Relaxed structures from a DFT study of these cases:
- S on Si's site with added H near the interface of Si3N4 on Si(001)
- S on Si's site near the interface of Si3N4 on Si(001)

They can include metastable forms and reference structures, such as a clean host or a free molecule. Learned potentials proposed many of the starting structures, and made any amorphous part.

A periodic cell (H19N72SSi162, charge +1), relaxed in r2SCAN:
254
Lattice="11.5491 0 0 0 11.5491 0 0.5542 0.4135 28.1478" pbc="T T T"
N 6.868 3.537 0.026
Si 6.572 8.956 0.043
N 11.415 5.035 0.085
N 6.577 10.644 0.133
H 0.108 6.007 0.242
N 4.041 3.942 0.461
N 4.167 0.229 0.58
Si 9.727 0.47 0.781
Si 9.937 4.571 0.974
Si 9.726 8.473 0.969
Si 2.486 3.467 1.135
Si 5.643 3.809 1.204
Si 2.559 11.528 1.24
Si 2.815 7.743 1.309
Si 5.658 11.425 1.412
Si 5.207 7.85 1.535
Si 9.976 2.388 2.198
Si 2.127 5.682 2.322
Si 9.775 6.408 2.363
Si 5.882 5.825 2.486
Si 9.632 10.225 2.465
Si 5.997 1.935 2.564
Si 2.164 9.647 2.569
Si 2.273 1.823 2.697
Si 5.715 9.69 2.924
Si 8.041 2.198 3.695
Si 0.189 6.087 3.676
Si 7.87 6.078 3.739
Si 0.097 9.914 3.744
Si 0.207 2.186 3.763
Si 3.965 5.8 3.865
Si 7.825 9.878 3.93
Si 4.151 1.963 4.039
Si 3.838 9.761 4.21
Si 0.183 4.148 5.083
Si 7.928 4.116 5.085
Si 0.165 7.957 5.114
Si 0.167 0.264 5.153
Si 7.889 0.311 5.183
Si 7.848 7.912 5.204
Si 4.044 3.961 5.28
Si 3.949 7.725 5.298
Si 4.002 0.156 5.471
Si 9.808 0.237 6.54
Si 2.058 4.079 6.535
Si 6.022 4.077 6.528
Si 9.824 4.113 6.482
Si 9.798 7.892 6.509
Si 6.016 0.231 6.645
Si 2.015 7.889 6.582
Si 5.934 7.877 6.566
Si 2.005 0.25 6.651
Si 2.025 2.2 7.947
Si 5.974 2.192 7.938
Si 9.81 2.201 7.862
Si 2.044 5.981 7.929
Si 5.968 5.975 7.928
Si 9.811 5.996 7.912
Si 2.057 9.818 7.927
Si 5.975 9.802 7.926
Si 9.802 9.827 7.858
Si 4.001 2.21 9.24
Si 4.004 6.029 9.241
Si 4.015 9.836 9.239
Si 7.91 2.202 9.264
Si 11.668 2.206 9.305
Si 7.88 6.013 9.287
Si 11.706 5.993 9.314
Si 7.907 9.799 9.259
Si 11.679 9.798 9.266
Si 3.989 0.243 10.528
Si 7.928 0.234 10.536
Si 11.671 0.212 10.54
Si 3.974 4.131 10.61
Si 4.011 7.931 10.642
Si 7.904 4.099 10.676
Si 11.705 4.111 10.703
Si 7.909 7.915 10.675
Si 11.703 7.91 10.686
Si 2.046 0.247 11.849
Si 5.944 0.261 11.826
Si 9.796 11.704 11.946
Si 2.105 4.167 12.043
Si 5.883 4.238 11.965
Si 2.095 7.987 12.036
Si 5.951 8.014 11.987
Si 9.8 4.099 12.085
Si 9.802 7.818 12.084
Si 6.198 2.219 13.019
Si 2.096 2.136 13.201
Si 9.848 2.082 13.259
Si 9.803 9.787 13.328
Si 2.09 9.981 13.324
Si 5.972 9.995 13.288
Si 2.059 6.091 13.448
Si 5.967 6.124 13.393
Si 9.806 5.94 13.586
H 3.347 1.978 14.004
Si 7.881 2.021 14.564
Si 11.774 2.032 14.598
Si 4.049 10.351 14.606
Si 4.022 6.325 14.721
Si 7.876 9.763 14.657
Si 11.714 9.802 14.688
Si 7.794 5.862 14.894
Si 11.784 5.942 14.976
S 4.31 4.213 15.245
Si 7.852 11.701 15.949
Si 4.135 8.46 15.954
Si 11.656 11.721 16.013
Si 7.832 3.751 16.094
Si 11.784 3.791 16.111
Si 7.787 7.874 16.113
Si 11.845 7.993 16.221
Si 4.043 0.55 16.363
Si 4.021 2.943 16.948
H 9.612 9.785 17.137
Si 9.706 0.684 17.3
Si 9.812 3.174 17.277
Si 9.748 8.296 17.301
Si 2.351 8.655 17.404
Si 5.939 8.49 17.462
Si 6.085 11.62 17.508
Si 1.956 11.727 17.472
Si 6.271 3.015 17.769
Si 1.765 3.139 17.842
N 6.147 10.042 18.247
N 2.075 10.187 18.294
N 2.772 7.377 18.514
N 6.511 1.398 18.584
N 1.47 1.514 18.565
H 6.334 6.51 18.644
N 5.65 7.264 18.652
N 9.817 3.969 18.89
H 11.601 7.118 18.879
N 6.69 4.246 18.973
N 1.35 4.426 18.978
H 6.886 9.991 18.962
N 4.038 5.028 19.424
Si 4.184 6.763 19.375
Si 9.891 11.128 19.443
Si 1.367 7.274 19.531
N 11.104 9.867 19.468
Si 9.802 8.683 19.619
Si 8.258 4.026 19.727
Si 11.335 4.195 19.796
Si 1.218 10.096 19.832
N 8.704 10.029 20.111
Si 0.691 1.284 20.151
Si 5.385 4.225 20.192
Si 6.505 1.612 20.317
Si 2.5 4.832 20.268
N 10.584 0.792 20.373
N 1.629 8.668 20.546
H 9.97 1.567 20.606
N 5.141 2.621 20.698
N 7.865 2.599 20.704
N 0.463 2.862 20.701
N 1.776 6.277 20.804
H 4.026 10.225 20.887
N 1.555 11.468 20.869
N 9.303 7.734 20.994
N 8.413 5.036 21.12
H 6.103 8.572 21.13
N 4.178 7.129 21.155
N 10.974 5.047 21.287
Si 2.598 7.678 21.525
N 6.029 0.507 21.573
H 6.544 5.727 21.581
Si 8.345 9.178 21.616
N 5.799 5.045 21.658
Si 9.621 6.135 21.704
N 3.119 4.322 21.814
N 6.622 9.162 21.779
N 4 10.362 21.899
Si 11.259 3.479 22.089
Si 8.309 3.596 22.059
Si 4.894 1.746 22.176
Si 4.313 5.664 22.205
Si 5.71 10.52 22.336
Si 2.66 11.43 22.256
N 3.179 1.534 22.374
N 9.796 2.797 22.451
H 11.61 8.756 22.498
H 11.039 11.554 22.808
Si 2.521 3.069 22.852
N 11.321 7.953 23.046
N 2.432 8.051 23.111
N 0.839 3.016 23.241
N 8.983 9.526 23.233
N 9.313 6.402 23.436
N 5.452 2.011 23.826
N 7.986 3.802 23.763
Si 9.837 8.072 23.84
N 2.117 10.807 23.83
N 10.91 11.511 23.82
N 8.233 0.931 23.871
N 4.244 5.925 23.906
Si 1.119 7.403 23.927
Si 9.106 2.405 23.956
N 6.064 10.793 24.034
N 1.377 5.76 24.072
Si 9.246 11.07 24.184
H 4.457 7.897 24.261
Si 2.684 9.213 24.327
N 3.105 3.509 24.38
Si 6.598 0.858 24.453
H 0.619 5.245 24.512
Si 8.41 5.325 24.507
Si 2.845 5.184 24.736
N 4.316 8.799 24.709
Si 0.819 11.521 24.782
Si 11.988 2.721 24.861
N 7.062 6.302 24.899
Si 5.517 5.631 25.019
N 10.283 2.487 25.121
Si 4.488 2.784 25.078
N 1.416 8.4 25.327
Si 5.566 9.747 25.317
N 1.31 1.468 25.542
N 10.112 8.386 25.562
N 5.257 4.132 25.796
N 11.959 4.078 25.901
N 8.829 10.83 25.863
N 9.14 4.892 26.034
N 6.587 0.996 26.195
N 11.913 10.692 26.152
N 3.94 1.722 26.322
Si 10.325 3.722 26.274
N 6.993 8.836 26.296
Si 11.682 9.016 26.268
Si 8.835 9.219 26.36
N 2.825 5.335 26.475
Si 6.777 7.072 26.455
N 4.757 10.563 26.547
N 5.201 6.516 26.567
Si 2.321 1.712 26.943
Si 5.048 0.624 27.007
H 4.032 10.035 27.014
Si 8.018 11.937 27.032
Si 4.45 5.061 27.064
Si 1.429 4.577 27.152
H 10.299 3.279 27.666
Si 8.594 5.091 27.694
N 7.795 6.585 27.706
Si 12.015 11.068 27.825
N 9.046 1.343 27.89
N 2.066 3.183 27.934
H 2.988 8.347 28.028
N 11.62 9.237 28.037
N 2.05 11.882 28.001
H 7.757 2.982 28.113
H 8.389 7.318 28.084
N 8.853 9 28.069

A periodic cell (H19N72SSi162, charge -1), relaxed in r2SCAN:
254
Lattice="11.5491 0 0 0 11.5491 0 0.5542 0.4135 28.1478" pbc="T T T"
N 6.869 3.538 0.022
Si 6.575 8.956 0.048
N 11.411 5.036 0.077
N 6.575 10.644 0.126
H 0.126 5.995 0.265
N 4.046 3.941 0.455
N 4.171 0.231 0.574
Si 9.726 0.468 0.788
Si 9.938 4.569 0.978
Si 9.729 8.471 0.971
Si 2.489 3.471 1.136
Si 5.647 3.81 1.206
Si 2.562 11.53 1.239
Si 2.824 7.745 1.313
Si 5.66 11.427 1.412
Si 5.216 7.849 1.542
Si 9.979 2.386 2.206
Si 2.137 5.683 2.324
Si 9.782 6.405 2.368
Si 5.891 5.823 2.495
Si 9.639 10.221 2.468
Si 6 1.936 2.569
Si 2.175 9.653 2.57
Si 2.278 1.824 2.696
Si 5.724 9.693 2.926
Si 8.044 2.196 3.707
Si 0.203 6.084 3.68
Si 0.11 9.914 3.75
Si 0.214 2.184 3.771
Si 7.878 6.075 3.752
Si 3.973 5.798 3.874
Si 7.834 9.877 3.939
Si 4.154 1.961 4.046
Si 3.848 9.761 4.215
Si 0.194 4.146 5.093
Si 7.936 4.113 5.101
Si 0.185 7.954 5.115
Si 0.176 0.263 5.165
Si 7.896 0.309 5.199
Si 7.86 7.912 5.217
Si 4.054 3.959 5.291
Si 3.958 7.725 5.307
Si 4.012 0.154 5.481
Si 6.028 4.07 6.548
Si 9.837 4.109 6.495
Si 9.825 7.887 6.508
Si 9.818 0.236 6.555
Si 2.069 4.071 6.551
Si 2.029 7.882 6.599
Si 5.942 7.872 6.58
Si 2.015 0.246 6.665
Si 6.022 0.23 6.663
Si 9.815 2.201 7.883
Si 5.979 5.973 7.946
Si 9.82 5.999 7.917
Si 2.072 9.814 7.946
Si 5.986 9.798 7.942
Si 9.817 9.815 7.862
Si 2.044 2.193 7.968
Si 5.985 2.188 7.965
Si 2.062 5.972 7.952
Si 4.012 2.201 9.277
Si 7.925 2.2 9.292
Si 11.682 2.204 9.317
Si 4.02 6.001 9.275
Si 7.898 5.994 9.299
Si 11.714 5.984 9.326
Si 4.029 9.844 9.266
Si 7.929 9.801 9.261
Si 11.692 9.803 9.281
Si 7.909 0.216 10.545
Si 4.051 0.238 10.581
Si 11.688 0.214 10.567
Si 4.029 4.112 10.668
Si 7.872 4.11 10.701
Si 11.711 4.106 10.725
Si 4.025 7.923 10.65
Si 7.909 7.911 10.67
Si 11.707 7.907 10.696
Si 2.076 0.261 11.867
Si 6.008 0.36 11.886
Si 9.793 11.717 11.94
Si 2.103 7.982 12.044
Si 5.961 7.991 12.003
Si 2.12 4.149 12.057
Si 5.932 4.064 12.051
Si 9.79 4.084 12.081
Si 9.797 7.818 12.089
Si 5.974 10.012 13.248
Si 2.03 2.137 13.253
Si 9.75 2.08 13.286
Si 9.792 9.796 13.324
Si 2.095 9.983 13.326
Si 5.709 2.132 13.383
Si 5.954 6.062 13.361
Si 2.062 6.081 13.457
Si 9.788 5.929 13.583
H 3.198 2.002 14.162
Si 7.751 2.017 14.467
Si 11.682 2.029 14.575
Si 4.061 10.378 14.592
Si 4.03 6.343 14.716
Si 7.858 9.776 14.652
Si 11.707 9.806 14.681
Si 7.771 5.845 14.892
Si 11.77 5.938 14.969
S 4.439 4.283 15.321
Si 4.124 8.481 15.929
Si 7.84 11.739 15.918
Si 11.649 11.725 16.009
Si 7.818 3.705 16.058
Si 11.758 3.781 16.098
Si 7.774 7.873 16.093
Si 11.837 7.993 16.213
Si 4.034 0.575 16.337
Si 4.01 2.948 16.943
H 9.6 9.785 17.155
Si 9.691 0.677 17.284
Si 9.791 3.162 17.263
Si 9.732 8.292 17.287
Si 5.926 8.498 17.439
Si 2.347 8.664 17.388
Si 6.08 11.625 17.48
Si 1.965 11.735 17.454
Si 6.264 3.015 17.752
Si 1.757 3.148 17.818
N 6.124 10.047 18.237
N 2.071 10.191 18.291
N 2.768 7.387 18.514
N 6.505 1.395 18.582
N 1.47 1.522 18.56
H 6.317 6.507 18.607
N 5.648 7.273 18.647
N 9.806 3.967 18.89
H 11.592 7.128 18.884
H 6.876 9.996 18.937
N 6.683 4.247 18.973
N 1.34 4.432 18.971
N 4.032 5.038 19.428
Si 4.182 6.772 19.362
Si 9.886 11.132 19.421
Si 1.363 7.285 19.522
N 11.099 9.867 19.473
Si 9.798 8.682 19.604
Si 8.25 4.026 19.717
Si 11.326 4.196 19.781
Si 1.214 10.101 19.817
Si 0.686 1.288 20.13
N 8.701 10.029 20.108
Si 5.381 4.228 20.18
Si 6.497 1.614 20.301
Si 2.49 4.84 20.256
N 10.581 0.789 20.369
N 1.623 8.676 20.548
H 9.966 1.572 20.569
N 5.135 2.626 20.699
N 7.856 2.6 20.704
N 0.455 2.864 20.694
N 1.769 6.285 20.799
H 4.02 10.215 20.884
N 1.55 11.473 20.863
N 9.302 7.736 20.995
N 8.405 5.037 21.117
H 6.111 8.595 21.105
N 4.175 7.136 21.153
N 10.968 5.049 21.282
Si 2.594 7.681 21.516
N 6.027 0.513 21.572
H 6.535 5.728 21.573
Si 8.347 9.183 21.603
N 5.792 5.044 21.655
Si 9.615 6.135 21.694
N 3.106 4.33 21.81
N 6.622 9.166 21.778
N 3.997 10.366 21.895
Si 11.255 3.481 22.077
Si 8.303 3.596 22.051
Si 4.893 1.75 22.169
Si 4.306 5.668 22.192
Si 2.654 11.434 22.241
Si 5.708 10.526 22.326
N 3.177 1.536 22.374
N 9.792 2.803 22.449
H 11.607 8.736 22.462
Si 2.517 3.073 22.843
H 11.036 11.561 22.803
N 11.321 7.958 23.047
N 2.432 8.052 23.106
N 0.835 3.02 23.235
N 8.979 9.528 23.23
N 9.311 6.404 23.432
N 5.45 2.013 23.823
N 7.982 3.802 23.761
Si 9.834 8.075 23.832
N 2.116 10.81 23.824
N 10.909 11.514 23.815
N 8.233 0.933 23.869
N 4.241 5.927 23.899
Si 1.119 7.409 23.923
Si 9.104 2.408 23.95
N 6.062 10.795 24.029
N 1.374 5.766 24.074
Si 9.245 11.07 24.178
H 4.456 7.902 24.251
Si 2.683 9.217 24.318
Si 6.596 0.86 24.447
N 3.101 3.511 24.374
H 0.616 5.25 24.511
Si 8.41 5.325 24.501
Si 2.844 5.186 24.73
N 4.315 8.8 24.704
Si 0.817 11.523 24.777
Si 11.987 2.723 24.854
N 7.06 6.301 24.895
Si 5.513 5.632 25.011
N 10.282 2.488 25.116
Si 4.485 2.785 25.071
N 1.416 8.405 25.324
Si 5.566 9.749 25.31
N 1.309 1.47 25.537
N 10.112 8.388 25.557
N 5.254 4.133 25.789
N 11.959 4.077 25.899
N 8.827 10.829 25.858
N 9.14 4.892 26.029
N 11.912 10.696 26.148
N 6.588 0.998 26.19
N 3.94 1.723 26.316
Si 10.324 3.722 26.271
N 6.993 8.835 26.29
Si 11.681 9.019 26.264
Si 6.777 7.072 26.45
Si 8.834 9.218 26.356
N 2.826 5.335 26.471
N 4.756 10.566 26.539
N 5.2 6.517 26.561
Si 2.321 1.712 26.939
Si 5.05 0.625 27.004
H 4.04 10.033 27.016
Si 8.018 11.937 27.029
Si 1.43 4.576 27.15
Si 4.451 5.061 27.061
H 10.297 3.275 27.661
Si 8.598 5.09 27.692
N 7.797 6.585 27.697
Si 12.014 11.071 27.824
N 9.05 1.339 27.887
N 2.07 3.183 27.929
H 3.001 8.351 28.03
N 11.62 9.239 28.031
N 2.053 11.882 27.995
H 7.76 2.983 28.116
H 8.386 7.318 28.083
N 8.855 8.999 28.065

A periodic cell (H19N72SSi162, net moment 1 μB), relaxed in r2SCAN:
254
Lattice="11.5491 0 0 0 11.5491 0 0.5542 0.4135 28.1478" pbc="T T T"
N 6.87 3.538 0.023
Si 6.575 8.957 0.046
N 11.415 5.037 0.081
N 6.578 10.645 0.129
H 0.117 6.003 0.252
N 4.046 3.942 0.457
N 4.171 0.232 0.576
Si 9.728 0.469 0.784
Si 9.939 4.571 0.976
Si 9.729 8.473 0.97
Si 2.49 3.471 1.135
Si 5.647 3.81 1.204
Si 2.563 11.53 1.238
Si 2.821 7.745 1.309
Si 5.661 11.427 1.412
Si 5.213 7.85 1.538
Si 9.979 2.388 2.2
Si 2.133 5.682 2.32
Si 9.78 6.407 2.364
Si 5.888 5.824 2.489
Si 9.637 10.225 2.465
Si 6 1.937 2.566
Si 2.172 9.652 2.567
Si 2.277 1.824 2.695
Si 5.721 9.693 2.924
Si 8.044 2.197 3.7
Si 0.198 6.085 3.675
Si 7.875 6.077 3.744
Si 0.106 9.916 3.743
Si 0.212 2.185 3.765
Si 3.969 5.799 3.867
Si 7.831 9.878 3.933
Si 4.154 1.962 4.042
Si 3.844 9.761 4.21
Si 0.189 4.147 5.086
Si 7.933 4.115 5.092
Si 0.177 7.957 5.107
Si 0.172 0.265 5.157
Si 7.894 0.31 5.189
Si 7.855 7.913 5.208
Si 4.049 3.961 5.284
Si 3.953 7.725 5.3
Si 4.007 0.155 5.474
Si 9.814 0.237 6.545
Si 2.064 4.074 6.541
Si 6.025 4.074 6.535
Si 9.832 4.111 6.486
Si 9.816 7.891 6.501
Si 2.021 7.885 6.586
Si 5.938 7.875 6.569
Si 2.01 0.248 6.656
Si 6.019 0.23 6.652
Si 5.98 2.19 7.949
Si 9.811 2.202 7.871
Si 2.052 5.977 7.937
Si 5.975 5.976 7.933
Si 9.819 6.002 7.906
Si 2.062 9.814 7.932
Si 5.981 9.8 7.93
Si 9.81 9.819 7.855
Si 2.034 2.196 7.956
Si 4.02 9.837 9.247
Si 4.007 2.205 9.255
Si 7.917 2.203 9.276
Si 11.674 2.204 9.309
Si 4.012 6.016 9.253
Si 7.896 6.007 9.283
Si 11.71 5.988 9.318
Si 7.921 9.8 9.254
Si 11.684 9.799 9.271
Si 4.012 0.236 10.548
Si 7.914 0.224 10.535
Si 11.673 0.211 10.551
Si 3.998 4.124 10.634
Si 4.016 7.926 10.643
Si 7.89 4.116 10.676
Si 11.703 4.108 10.712
Si 7.91 7.915 10.667
Si 11.704 7.908 10.689
Si 5.972 0.286 11.839
Si 2.055 0.251 11.854
Si 9.79 11.71 11.94
Si 2.11 4.159 12.044
Si 5.916 4.171 11.986
Si 2.098 7.984 12.039
Si 5.956 8.001 11.99
Si 9.791 4.091 12.08
Si 9.798 7.817 12.085
Si 2.067 2.136 13.22
Si 5.977 2.179 13.182
Si 9.801 2.079 13.273
Si 9.796 9.791 13.324
Si 2.09 9.982 13.324
Si 5.97 9.997 13.269
Si 5.959 6.095 13.375
Si 2.059 6.085 13.451
Si 9.796 5.933 13.582
H 3.281 1.992 14.07
Si 7.836 2.017 14.532
Si 11.734 2.03 14.584
Si 4.054 10.36 14.599
Si 4.025 6.335 14.714
Si 7.866 9.768 14.653
Si 11.708 9.802 14.684
Si 7.782 5.854 14.892
Si 11.776 5.938 14.971
S 4.378 4.251 15.286
Si 4.13 8.468 15.945
Si 7.846 11.714 15.941
Si 11.651 11.722 16.01
Si 7.825 3.731 16.083
Si 11.772 3.785 16.104
Si 7.781 7.873 16.103
Si 11.84 7.991 16.216
Si 4.037 0.555 16.36
Si 4.018 2.943 16.947
H 9.608 9.785 17.147
Si 9.699 0.68 17.295
Si 9.802 3.168 17.273
Si 9.741 8.293 17.294
Si 2.347 8.658 17.396
Si 5.934 8.492 17.453
Si 6.083 11.619 17.501
Si 1.956 11.73 17.464
Si 6.269 3.014 17.764
Si 1.76 3.141 17.831
N 6.137 10.041 18.247
N 2.072 10.189 18.293
N 2.771 7.381 18.514
N 6.51 1.395 18.586
N 1.468 1.517 18.563
H 6.324 6.503 18.624
N 5.65 7.266 18.649
N 9.813 3.968 18.891
H 11.598 7.122 18.882
N 6.688 4.246 18.975
N 1.347 4.428 18.975
H 6.886 9.989 18.952
N 4.036 5.032 19.426
Si 4.184 6.766 19.369
Si 9.89 11.13 19.436
Si 1.366 7.279 19.527
N 11.102 9.867 19.473
Si 9.801 8.683 19.612
Si 8.255 4.026 19.724
Si 11.332 4.195 19.79
Si 1.217 10.098 19.826
Si 0.689 1.285 20.143
N 8.703 10.029 20.11
Si 5.384 4.226 20.188
Si 6.503 1.613 20.311
Si 2.496 4.835 20.263
N 10.583 0.79 20.375
N 1.628 8.671 20.546
H 9.969 1.569 20.593
N 5.139 2.624 20.7
N 7.862 2.6 20.705
N 0.46 2.863 20.699
N 1.774 6.28 20.801
H 4.025 10.223 20.885
N 1.554 11.47 20.867
N 9.303 7.735 20.994
N 8.411 5.037 21.12
H 6.108 8.584 21.118
N 4.178 7.132 21.154
N 10.973 5.049 21.285
Si 2.597 7.68 21.521
N 6.03 0.51 21.574
H 6.541 5.727 21.578
Si 8.347 9.18 21.611
N 5.796 5.045 21.657
Si 9.62 6.135 21.7
N 3.114 4.326 21.812
N 6.623 9.164 21.779
N 4 10.365 21.897
Si 11.259 3.481 22.084
Si 8.308 3.597 22.057
Si 4.895 1.748 22.174
Si 4.31 5.666 22.199
Si 2.659 11.432 22.249
Si 5.71 10.523 22.332
N 3.179 1.535 22.374
N 9.796 2.8 22.451
H 11.609 8.749 22.483
Si 2.521 3.071 22.848
H 11.039 11.558 22.805
N 11.323 7.956 23.046
N 2.433 8.052 23.108
N 0.839 3.019 23.239
N 8.983 9.527 23.232
N 9.314 6.403 23.434
N 5.453 2.012 23.825
N 7.986 3.802 23.763
Si 9.837 8.074 23.837
N 2.118 10.809 23.827
N 10.911 11.513 23.817
N 8.235 0.932 23.87
N 4.244 5.928 23.903
Si 1.12 7.406 23.925
Si 9.107 2.406 23.954
N 6.065 10.794 24.032
N 1.377 5.763 24.072
Si 9.247 11.07 24.181
H 4.457 7.898 24.258
Si 2.685 9.215 24.323
N 3.105 3.511 24.377
Si 6.599 0.859 24.45
H 0.619 5.248 24.513
Si 8.412 5.325 24.504
Si 2.846 5.186 24.733
N 4.317 8.8 24.705
Si 0.82 11.522 24.779
Si 11.989 2.723 24.858
N 7.063 6.303 24.897
Si 5.516 5.633 25.015
N 10.285 2.488 25.119
Si 4.489 2.786 25.075
N 1.418 8.403 25.325
Si 5.567 9.748 25.315
N 1.311 1.47 25.539
N 10.114 8.388 25.56
N 5.257 4.134 25.792
N 11.961 4.078 25.899
N 8.83 10.83 25.86
N 9.142 4.892 26.031
N 11.914 10.694 26.15
N 6.589 0.998 26.192
N 3.942 1.724 26.318
Si 10.326 3.722 26.273
N 6.995 8.837 26.293
Si 11.684 9.018 26.267
Si 8.836 9.219 26.358
N 2.827 5.336 26.473
Si 6.779 7.073 26.453
N 4.757 10.566 26.543
N 5.202 6.518 26.563
Si 2.323 1.713 26.941
Si 5.051 0.626 27.005
H 4.041 10.035 27.021
Si 8.02 11.938 27.031
Si 4.452 5.063 27.063
Si 1.431 4.578 27.151
H 10.3 3.277 27.664
Si 8.598 5.091 27.693
N 7.798 6.586 27.701
Si 12.016 11.071 27.825
N 9.05 1.342 27.887
N 2.07 3.184 27.931
H 2.999 8.353 28.026
N 11.622 9.239 28.034
N 2.054 11.883 27.997
H 7.761 2.983 28.114
H 8.388 7.319 28.085
N 8.856 9 28.067
